First-principles data

formula	case	functional	remark	result
the reaction Ru(Me-amd)2(CO)2* → Ru(Me-amd)2(CO)* + CO* on Ru(10-15)	Me-amd: N,N'-dimethylacetamidinate	rev-vdW-DF2	this method puts whole depositions too far uphill	ΔE of reaction with adsorbates at infinite separation -1.06 eV
breakdown of CCHCHCCCHCC already adsorbed on iridium (211) into CCHCHCCCHC* and adsorbed C	-	r2SCAN+rVV10//rev-vdW-DF2	not checked against measurements	ΔE of reaction with adsorbates at infinite separation -0.25 eV
breakdown of CH3C already adsorbed on molybdenum (110) into CH3* and adsorbed C	-	RPBE//rev-vdW-DF2	not checked against measurements	ΔE of reaction with adsorbates at infinite separation 0.25 eV
amorphous Al2O3 with 7.2 OH/nm²	reaction OH* + tBuCOOH → O2CtBu* + H2O (tBuCOOH = pivalic acid), surface cell area 1.11 nm²	r2SCAN+rVV10	not checked against measurements; one patch of a glass that a learned potential made; the slab has a lower form	ΔEr for forming the adsorbed products from the non-interacting reactants -1.40 eV; reaction energy from the separated reactants to the separated products, with the surface annealed -0.49 eV
the reaction C2H5* → C2H4* + H* on Rh(111)	-	RPBE//rev-vdW-DF2	not checked against measurements	ΔE of reaction with adsorbates at infinite separation -0.21 eV
amorphous SiO2 with 4.1 OH/nm²	reaction O-H* + Hf(OtBu)4 → O-Hf(OtBu)3* + tBuOH (Hf(OtBu)4 = tetrakis(tert-butoxo)hafnium) at a full inhibitor layer of acetic acid (bound by AcOH + OH* → C2H3O2* + H2O; 3.4 per nm²), surface cell area 1.45 nm²	ωB97M-V//r2SCAN+rVV10	not checked against measurements; one patch of a glass that a learned potential made; the separated products may be too high; the slab has a lower form	reaction energy from the separated reactants to the separated products -0.84 eV
Si(111):F with one F per top Si	etch step (*Si)3SiF + FNO(g) → (*Si)2SiF2 + *Si(NO) (FNO breaking the Si-Si back bond), 1.15 nm² supercell	r2SCAN+rVV10	not checked against measurements; other bonds change too	reaction energy from the separated reactants to the product -2.94 eV
otherwise Cl-covered Si(001)-2×1 with rebonded SB steps	reaction Cl* + H* → HCl(g) (recombinative desorption) at two neighbouring rebonded atoms at a step's foot (Ge-Cl and Ge-H), 4.73 nm² cell	RPBE//r2SCAN+rVV10	not checked against measurements; a state with two lone dangling bonds may have a lower, spin-polarized form	energy of reaction to the separated products 1.79 eV; energy change of reaction up to the adsorbed products 1.57 eV; ΔE_des of the gaseous product 0.22 eV